DFT results

Al(CH2CHCH2)(C2H5)2* → Al(C2H5)2* + CH2CHCH2* on Al/Co-terminated CoAl(110) by harmonic transition-state theory on optB88-vdW//rev-vdW-DF2 (remark: the same calculation in rev-vdW-DF2 missed its lab check on barriers; the saddle has no imaginary mode on a rigid slab) => log10 of the reverse rate constant in s⁻¹ at 300 °C, per site at unit coverages 11.1, base-10 logarithm of the reactive sticking coefficient at 300 °C 0.0
CH3C(C)CH2(ads) → CH3C(C)CH(ads) + H(ads) on Si-terminated TaSi2(10-12) by harmonic transition-state theory on r2SCAN+rVV10//rev-vdW-DF2 (remark: the same calculation in rev-vdW-DF2 missed its lab check on barriers) => log10 of the reverse rate constant in s⁻¹ at 300 °C, per site at unit coverages 2.9
splitting of surface-bound HI into surface-bound H and I on (112)-oriented, Si-terminated tetragonal MoSi2 predosed with oxygen to a surface density of 14.5 atoms/nm², 1.24 nm² cell by harmonic transition-state theory on RPBE//rev-vdW-DF2 (remark: the surface itself rearranges; the layer has a lower arrangement that the search missed; may include a further rebuilding of the surface; the products may have a lower form, or attract) => log10 of the reverse rate constant in s⁻¹ at 300 °C, per site at unit coverages -0.8
Langmuir–Hinshelwood step Ti(CH3)* + H* → Ti* + CH4* on the N/Ti-terminated (100) face of TiN by harmonic transition-state theory on optB88-vdW//rev-vdW-DF2 (remark: the same calculation in rev-vdW-DF2 missed its lab check on barriers; the saddle is only one stage's, and another may be higher; DFT didn't follow the whole path) => log10 of the reverse rate constant in s⁻¹ at 300 °C, per site at unit coverages 10.1
the reaction cyclo[CH(SiCl)CHCHCHCH]* → cyclo[CH(Si)CHCHCHCH]* + Cl* on Ni/Si-terminated NiSi(010) (axes b < a < c) by harmonic transition-state theory on RPBE//rev-vdW-DF2 (remark: a lower minimum than the products' lies just after the saddle) => log10 of the reverse rate constant in s⁻¹ at 300 °C, per site at unit coverages 11.7
Mo(NH3)(CO)3* → Mo(NH3)(CO)2* + CO* on the Mo/N-terminated β-Mo2N(001) surface by harmonic transition-state theory on r2SCAN+rVV10//rev-vdW-DF2 (remark: the same calculation in rev-vdW-DF2 missed its lab check on barriers; the surface itself rearranges; only an estimate, as no saddle converged) => log10 of the reverse rate constant in s⁻¹ at 300 °C, per site at unit coverages 5.7
reaction chd* → cyclo[CH2CHCHCHCHCH]* + H* on Ru(0001) precovered with 9.8 O per nm², 1.02 nm² cell, chd: 1,3-cyclohexadiene by harmonic transition-state theory on optB88-vdW//rev-vdW-DF2 (remark: the same calculation in rev-vdW-DF2 missed its lab check on clean surfaces' barriers; an adsorbed state may be short-lived) => log10 of the reverse rate constant in s⁻¹ at 300 °C, per site at unit coverages 7.9
HCl(ads) + O(ads) → OH(ads) + Cl(ads) on Si-terminated tetragonal WSi2(112) by harmonic transition-state theory on rev-vdW-DF2 (remark: this method missed its lab check on barriers; the surface itself rearranges) => log10 of the reverse rate constant in s⁻¹ at 300 °C, per site at unit coverages -1.3
the reaction cyclo[CH2CH2CH2CH2CH2CH2CH2CH2]* → cyclo[CH2CH2CH2CH2CH2CH2CH2CH]* + H* on Si-terminated PtSi(011) (axes b < a < c) by harmonic transition-state theory on RPBE//rev-vdW-DF2 => log10 of the reverse rate constant in s⁻¹ at 300 °C, per site at unit coverages -6.7, base-10 logarithm of the reactive sticking coefficient at 300 °C -19.1
reaction Co(acac)2* + H* → Co(acac)* + Hacac* on Co/Si-terminated CoSi(100), Hacac: acetylacetone (enol), acac: acetylacetonate by harmonic transition-state theory on r2SCAN+rVV10//rev-vdW-DF2 (remark: the same calculation in rev-vdW-DF2 missed its lab check on barriers; the energy of spin polarization is rev-vdW-DF2's; DFT didn't follow the whole path; the slab's lower magnetic state isn't used) => log10 of the reverse rate constant in s⁻¹ at 300 °C, per site at unit coverages 0.8
scission of C2H6* into C2H5* and H* on γ-TiAl(110) terminated by Al by harmonic transition-state theory on optB88-vdW//rev-vdW-DF2 (remark: the same calculation in rev-vdW-DF2 missed its lab check on barriers; a lower minimum than the products' lies just after the saddle) => log10 of the reverse rate constant in s⁻¹ at 300 °C, per site at unit coverages 1.3
surface reaction Al(C2H5)2(ads) + CuI(ads) → Al(C2H5)2I(ads) + Cu(ads) on Al-terminated θ-CuAl2(001) by harmonic transition-state theory on optB88-vdW//rev-vdW-DF2 (remark: the same calculation in rev-vdW-DF2 missed its lab check on barriers; the surface itself rearranges) => log10 of the reverse rate constant in s⁻¹ at 300 °C, per site at unit coverages 5.9
the reaction Al(N(CH3)2)* + H* → Al* + HN(CH3)2* on Al-terminated Al3Ti(110) by harmonic transition-state theory on optB88-vdW//rev-vdW-DF2 (remark: the same calculation in rev-vdW-DF2 missed its lab check on barriers; the saddle is only one stage's, and another may be higher; DFT didn't follow the whole path) => log10 of the reverse rate constant in s⁻¹ at 300 °C, per site at unit coverages 3.7
reaction Ti(cyclo[CCHCHCHCH])(Cp)* → Ti(Cp)* + cyclo[CCHCHCHCH]* on Si-terminated C54-TiSi2(111) by harmonic transition-state theory on r2SCAN+rVV10//rev-vdW-DF2 (remark: the same calculation in rev-vdW-DF2 missed its lab check on barriers; the surface itself rearranges) => log10 of the reverse rate constant in s⁻¹ at 300 °C, per site at unit coverages 4.2
the reaction Rh(C2H4)2(Cp)* → Rh(C2H4)2* + (Cp)* on Al/Rh-terminated RhAl(110) by harmonic transition-state theory on RPBE//rev-vdW-DF2 (remark: the saddle is mainly another motion than the bond's breaking) => log10 of the reverse rate constant in s⁻¹ at 300 °C, per site at unit coverages -7.0, base-10 logarithm of the reactive sticking coefficient at 300 °C -19.5
reaction Ir(MeCp)(chd)* + O* → Ir(cyclo[CH2CHCHCHCHCH])(MeCp)* + OH* on Ir(211), chd: 1,3-cyclohexadiene by harmonic transition-state theory on optB88-vdW//rev-vdW-DF2 (remark: the same calculation in rev-vdW-DF2 missed its lab check on barriers; a pose with a barely broken bond is lower; a much lower path may exist) => log10 of the reverse rate constant in s⁻¹ at 300 °C, per site at unit coverages -11.7
the reaction star-C4* → CCC* + C* on Si-terminated CoSi2(111), star-C4: three bare carbon atoms around a fourth by harmonic transition-state theory on RPBE//rev-vdW-DF2 (remark: the surface itself rearranges; a lower minimum than the products' lies just after the saddle) => log10 of the reverse rate constant in s⁻¹ at 300 °C, per site at unit coverages 4.6
step HCl* + O* → OH* + Cl* on the (211) facet of Rh by harmonic transition-state theory on optB88-vdW//rev-vdW-DF2 (remark: the same calculation in rev-vdW-DF2 missed its lab check on barriers; a reactant or product has no intact minimum) => log10 of the reverse rate constant in s⁻¹ at 300 °C, per site at unit coverages -2.8
elementary step H2* → 2H* on Mo(110) with a F precoverage of 7.1 × 10¹⁴ atoms/cm², 1.12 nm² cell by harmonic transition-state theory on RPBE//rev-vdW-DF2 (remark: the saddle has no imaginary mode on a rigid slab; the saddle is mainly another motion than the bond's breaking) => log10 of the reverse rate constant in s⁻¹ at 300 °C, per site at unit coverages 5.4, log10(reaction probability per collision from the gas) at 300 °C, site blocking by the layer ignored -5.0
reaction Ni(dmap)2* + O* → Ni(CH3N(CH2)CH2CH(CH3)O)(dmap)* + OH* on Ni(111), dmap: 1-dimethylamino-2-propoxide by harmonic transition-state theory on r2SCAN+rVV10//rev-vdW-DF2 (remark: the same calculation in rev-vdW-DF2 missed its lab check on barriers; its magnetic state may differ from rev-vdW-DF2's) => log10 of the reverse rate constant in s⁻¹ at 300 °C, per site at unit coverages -0.7
the reaction CHNH2* → CHNH* + H* on Hf/N-terminated HfN(100) by harmonic transition-state theory on RPBE//rev-vdW-DF2 (remark: the program warned about an electronic state) => log10 of the reverse rate constant in s⁻¹ at 300 °C, per site at unit coverages -1.8
elementary step Al(C2H5)3* + RuCl4* → Al(C2H5)3Cl* + RuCl3* on Al-terminated RuAl(100) by harmonic transition-state theory on RPBE//rev-vdW-DF2 (remark: a pose with a barely broken bond is lower; a bond is so stretched that an adsorbate may be little more than its pieces; close to its periodic image, so may depend on the cell's size; only an estimate, as no saddle converged) => log10 of the reverse rate constant in s⁻¹ at 300 °C, per site at unit coverages 1.9
elementary step CHOH* + * → CH* + OH* on Si-terminated NbSi2(10-12) by harmonic transition-state theory on r2SCAN+rVV10//rev-vdW-DF2 (remark: the same calculation in rev-vdW-DF2 missed its lab check on barriers) => log10 of the reverse rate constant in s⁻¹ at 300 °C, per site at unit coverages -10.9
N(CH3)2_ads + H2O2_ads → HN(CH3)2_ads + OOH_ads over W(110) by harmonic transition-state theory on rev-vdW-DF2 (remark: this method missed its lab check on barriers; only an estimate, as no saddle converged; a reactant or product has no intact minimum) => log10 of the reverse rate constant in s⁻¹ at 300 °C, per site at unit coverages 6.5